Simulation summary

formula; symmetry; case; lab value; functional; remark; ΔEf [eV/atom]
Mg5S2Se3; I-4m2; -; -; r²SCAN; doubtful: it includes the strain energy of another functional's geometry; -1.53
1T-TiSe2; -; -; -; GGA-PBE; doubtful: it includes the strain energy of another functional's geometry; -1.11
AlAg3Na; P6/mmm, #191; -; -; r²SCAN; -; -0.03
Lu2Sc6CN; Fm-3m, #225; -; -; PET-OMat-S (machine-learned potential); -; -0.35
RuZrPb2O6; P4/mmm, #123; -; -; GGA-PBEsol; -; -1.74
GeH4; Cmcm, #63; -; -; GGA-PBE; doubtful: it includes the strain energy of another functional's geometry; 0.33
ZrS2; Fm-3m, #225; -; ZrS2 (P-3m1): formation enthalpy = -135.3 kcal/mol (298 K); DFT-LDA; -; -1.52
beta-cristobalite-type GeO2; I-42d, #122; -; GeO2 (amorphous): formation enthalpy = -128.4 kcal/mol (298 K); MACE-MPA-0+D3(BJ) (machine-learned potential); -; -1.81
NbHf2Zr; Pmm2, #25; -; -; r²SCAN; -; 0.11
fluorite-type PtSn2; Fm-3m; -; -; DFT-LDA; doubtful: it includes the strain energy of another functional's geometry; -0.44
V2ScSbO6; R3, #146; -; -; PBE+U; -; -2.54
SnTiSr2O6; C2/m, #12; -; -; GGA-PBEsol; doubtful: it includes the strain energy of another functional's geometry; -2.77
HfZrNbN3; P-3m1; P-3m1 order with 33% unlike pairs; -; GGA-PBE; -; -1.50
In4AlP2Sb3; R3m; -; -; GGA-PBE; -; -0.13
Ga2NP; P3m1; -; -; DFT-LDA; doubtful: it includes the strain energy of another functional's geometry; -0.29
GaS; F-43m, #216; -; GaS (P63/mmc): formation enthalpy = -46.4 kcal/mol (298 K, combustion calorimetry); r2SCAN+D3(BJ)-ATM; -; -0.24
MoZrSi; P-62m, #189; -; -; AM05; doubtful: it includes the strain energy of another functional's geometry; -0.71
MnHg2F4; Pbam, #55; -; -; PBE+U; -; -2.04
NiMo2RbO7; P2/c, #13; -; -; PBE+U; -; -1.92
MgLaScO4; I4mm; -; -; GGA-PBE; -; -2.98
CrNb2B2; P4/mbm, #127; -; -; PET-OMat-S (machine-learned potential); -; -0.62
Pt2Sr3O7; C2/m, #12; -; -; GGA-PBE; doubtful: it includes the strain energy of another functional's geometry; -1.61
V4Cu3AgO12; Immm, #71; -; -; PBE+U; -; -1.76
AlGaIn4As6; Cm, #8; -; -; MACE-MPA-0 (machine-learned potential); -; -0.28
Hg3S2Te; C2; C2 order with 13% unlike pairs; -; DFT-LDA; -; -0.20
ErK3I6; Fm-3m, #225; -; -; GGA-PBE; -; -1.44
Hf2YKO6; P4/mmm, #123; -; -; GGA-PBE; -; -3.20
Co3TaAl2; Cm, #8; -; -; PET-OMat-S (machine-learned potential); -; -0.24
Sn2HfGeO8; Cm, #8; -; -; AM05; -; -1.93
AgSbF2Br2; P4mm, #99; -; -; PBE+D3(BJ); -; -1.28
B6N5Sb; R32; -; -; rev-vdW-DF2; -; -0.38
GaIn5N4As2; P31m, #157; -; -; GGA-PBEsol; -; 0.07